First-principles data

Formula; Symmetry; System; Theory; Remark; Calculated band gap [eV]
Al2Ta3Ti3C4; P-3m1; -1.2% equibiaxial strain in (0001); PBE; -; 0.00
gamma-Ge3N4; Fd-3m; -; PBEsol; doubtful; 2.12
Zn2CdMgO4; Ima2; -; PBEsol; -; 0.88
TiSi7C8; P3m1; -; HSE06; -; 1.55
GeSi2O6; C2; +4.5% shear strain between [010] and [100]; HSE06@PBE; -; 6.66
W2MoGe2Si4; Cm; -1.5% uniaxial strain along [010]; rev-vdW-DF2; -; 0.00
Al4GaInN6; P3m1; -0.75% equibiaxial strain in (0001); HSE06@PBE; -; 2.56
Si3GeO8; C2/m; -; HSE06@PBE; -; 5.54